Simulation summary

Q: What does RPBE//rev-vdW-DF2 give for the reaction Mo(CH2CHCH2)Cp(CO)2* + H* → MoCp(CO)2* + CH3CHCH2* on Mo(321) (remark: the saddle is only one stage's, and another may be higher; a lower path, on which other bonds change too, may exist; the barrier may be far too high, as the path may not begin at the reactant's lowest pose; DFT didn't follow the whole path)?
A: The activation energy relative to the separately adsorbed reactants is 1.39 eV.

Q: What does r2SCAN+rVV10//rev-vdW-DF2 give for SiCH3(ads) + H(ads) → CH4(ads) + Si(ads) on Ni/Si-terminated NiSi(111) (remark: the same calculation in rev-vdW-DF2 missed its lab check)?
A: The activation energy relative to the separately adsorbed reactants is 2.40 eV.

Q: What does r2SCAN+rVV10//rev-vdW-DF2 give for cyclo[CH2CHCHCHCHCHCHCH]_ad + O_ad → cyclo[CCHCH2CHCHCHCHCH]_ad + OH_ad on the (111) surface of Cu (remark: the same calculation in rev-vdW-DF2 missed its lab check)?
A: The activation energy relative to the separately adsorbed reactants is 1.05 eV.

Task: estimate the rev-vdW-DF2 result for the reaction Ti(N(CH3)2)3(Cp)* + H* → Ti(N(CH3)2)3* + CpH* on N/Ti-terminated TiN(100) (remark: this method missed its lab check; the path may rise further; a lower path, on which other bonds change too, may exist; only an estimate, as no saddle converged).
Answer: activation energy relative to the separately adsorbed reactants 1.78 eV

Task: estimate the r2SCAN+rVV10//rev-vdW-DF2 result for the surface reaction CH3C(O)C(CH)CH2(ads) + O(ads) → CH2C(CH)C(CH2)O(ads) + OH(ads) on Ru(10-11) (remark: the same calculation in rev-vdW-DF2 missed its lab check; the barrier may be too low, as DFT didn't follow the whole path).
Answer: activation energy relative to the separately adsorbed reactants 1.38 eV

Q: What does rev-vdW-DF2 give for cyclo[C(CHCH3)CHCHCHCH]_ad + O_ad → cyclo[C(CHCH2)CHCHCHCH]_ad + OH_ad on the (0001) surface of Co (remark: this method missed its lab check)?
A: The activation energy relative to the separately adsorbed reactants is 0.99 eV.

Task: estimate the optB88-vdW//rev-vdW-DF2 result for the reaction cyclo[CH(O)CH2CH2CHCHCH2CH2CH]* + O* → cyclo[CCH2CH2CHCH(O)CH2CH2CH]* + OH* on Ir(211) (remark: the same calculation in rev-vdW-DF2 missed its lab check; a lower path, on which other bonds change too, may exist).
Answer: activation energy relative to the separately adsorbed reactants 1.76 eV

Q: What does optB88-vdW//rev-vdW-DF2 give for the MoBr2* + H* -> MoBr* + HBr* step on the Si-terminated tetragonal MoSi2(112) slab (remark: the same calculation in rev-vdW-DF2 missed its lab check)?
A: The activation energy relative to the separately adsorbed reactants is 1.89 eV.

Task: estimate the r2SCAN+rVV10//rev-vdW-DF2 result for the reaction CoCl2* + SiI3* → CoCl* + SiClI3* on Si-terminated CoSi2(111) (remark: the same calculation in rev-vdW-DF2 missed its lab check; further bonds break past the saddle; the top lies below the separated reactants or products).
Answer: activation energy relative to the separately adsorbed reactants 1.05 eV

Task: estimate the r2SCAN+rVV10//rev-vdW-DF2 result for the reaction Rh(chd)* + O* → Rh* + cyclo[CH(O)CHCH2CH2CHCH]* on Rh(211) (chd: 1,3-cyclohexadiene) (remark: the same calculation in rev-vdW-DF2 missed its lab check; the barrier may be too low, as DFT didn't follow the whole path; the slab's lower magnetic state isn't used).
Answer: activation energy relative to the separately adsorbed reactants 2.74 eV

Task: estimate the rev-vdW-DF2 result for the elementary step Al(N(CH3)2)3* + TaBr5* → Al(N(CH3)2)3Br* + TaBr4* over Al3Ta(110) with Al termination (remark: this method missed its lab check).
Answer: activation energy relative to the separately adsorbed reactants 1.13 eV

Q: What does RPBE//rev-vdW-DF2 give for the surface reaction H2O(ads) + F(ads) → HF(ads) + OH(ads) on W(110) (remark: a lower minimum lies just before the saddle)?
A: The activation energy relative to the separately adsorbed reactants is 0.54 eV.

Q: What does rev-vdW-DF2 give for the surface reaction Al(CH3)3F(ads) + RhF5(ads) → Al(CH3)2F(ads) + Rh(CH3)F5(ads) on Al/Rh-terminated RhAl(110) (remark: this method missed its lab check; only an estimate, as no saddle converged; further bonds break past the saddle)?
A: The activation energy relative to the separately adsorbed reactants is 1.54 eV.

Q: What does rev-vdW-DF2 give for the reaction Ti(CH3)CpCl2* + H* → TiCpCl2* + CH4* on Al-terminated Al3Ti(110) (remark: this method missed its lab check; the barrier may be far too high, as the path may not begin at the reactant's lowest pose)?
A: The activation energy relative to the separately adsorbed reactants is 0.96 eV.

Q: What does r2SCAN+rVV10//rev-vdW-DF2 give for the reaction Si2H6* + I* → SiH3SiH2* + HI* on Si-terminated TaSi2(10-12) precovered with 6.5 I per nm² (surface cell area 1.53 nm²) (remark: the same calculation in rev-vdW-DF2 missed its lab check on clean surfaces' barriers; the surface itself rearranges; an adsorbed state may be short-lived; the barrier may be too high, as the path starts above the reactants' lowest state; the layer rearranges into a higher form than its reference, and a lower one may exist; the search may have missed a lower arrangement of the layer; only an estimate, as no saddle converged)?
A: The activation energy relative to the separately adsorbed reactants is 2.85 eV and the activation energy of the reverse reaction from the separately adsorbed products is 2.08 eV.

Task: estimate the RPBE//rev-vdW-DF2 result for the reaction NbCp(CO)4* + H* → Nb(CO)4* + CpH* on Si-terminated NbSi2(10-12) (remark: the saddle is only one stage's, and another may be higher; the barrier may be far too high, as the path may not begin at the reactant's lowest pose; DFT didn't follow the whole path).
Answer: activation energy relative to the separately adsorbed reactants 1.72 eV